DFT results

the reaction AlF2* → AlF* + F* on Ru(0001) | RPBE//rev-vdW-DF2 | intrinsic activation energy of the surface step, from the adsorbed reactant 1.05 eV